Calculated properties

Formula & Case & Functional & Remark & Result \\
\hline
regular Ge-Ge bond with added 2 F near the interface of GeO₂ on Ge(001) & Ge side of interface 1, d = 1.1 Å & HSE06 & one site in one model; one charge is only metastable; includes a wider rearrangement of the stack; this method missed its lab check & transition level above valence band of Ge (+2/+1) -0.10 eV; transition level above valence band of Ge (+2/0) -0.62 eV; transition level above valence band of Ge (+1/0) -1.13 eV \\
Ge vacancy near the interface of coherently strained Ge on Si(001) & Δz = 8.0 Å into Ge from interface 1, site with coordination 4 (all Ge) & TASK & one site in one model; one charge is only metastable; the same calculation in HSE06 missed its lab check & transition level above valence band of Ge (0/-1) -0.02 eV \\
a Ge dangling bond (backed by three Ge) with added Cl near the interface of HfO2 on Ge(001) & 0.4 Å into the Ge from interface 1, the upper (001) face of Ge against HfO2 & TASK & one site in one model; one charge is only metastable; a lower structure may be missing; the passivant also bonds to other atoms; the same calculation in HSE06 missed its lab check & transition level above valence band of Ge (+2/0) -0.89 eV \\
interstitial H near the Al₂O₃/Ge(001) interface & 0.7 Å into the amorphous Al2O3 from interface 1, the upper (001) face of Ge against Al2O3, bonded to 1 O at charge +1, bonded to 1 O at charge -1 & r²SCAN & one site in one model; includes a wider rearrangement of the stack; the H stays a proton, with its electrons on the stack's own atoms; its depth differs with its charge; the same calculation in HSE06 missed its lab check & transition level above valence band of Ge (+1/-1) 0.18 eV \\
interstitial H near the SiO₂/Ge(001) interface & site in a-SiO₂ at 5.6 Å from interface no. 2, bound to 1 O in the +1 state and to 1 Si in the -1 state & r²SCAN & one site in one model; one charge is only metastable; the same calculation in HSE06 missed its lab check & transition level above valence band of Ge (0/-1) -0.16 eV \\